Computed values

compound	case	theory	remark	Si–Cl distance (attacked atom to the molecule's Cl) [Å]
silicon-rich amorphous SiN:H network in which H makes up 13% of the atoms (Si<sub>52</sub>N<sub>56</sub>H<sub>16</sub> cell)	reaction Si-H + HCl → Si-Cl + H2 of one molecule with one Si-H bond, at one 1.48 Å bond picked for a low transition state, with the attacked Si bonded to 1 H and 3 N, and the leaving H to 1 Si, in the product	r2SCAN+rVV10	the glass is a bond-switching model	2.07